First-principles data

According to PBEsol on r2SCAN geometries, dissolved Sb in HfC in No. 225 (chemical-potential range limited by precipitation of the pure elements or by vacancies forming spontaneously, without other compounds as competing phases) (remark: the same calculation in r2SCAN missed its lab check) has an activation energy for C-vacancy-mediated diffusion at equilibrium under Hf-rich conditions, referenced to the most stable site of 3.65 eV and a Q (V_C mechanism, equilibrium, C-rich, from the most stable site) of 6.13 eV.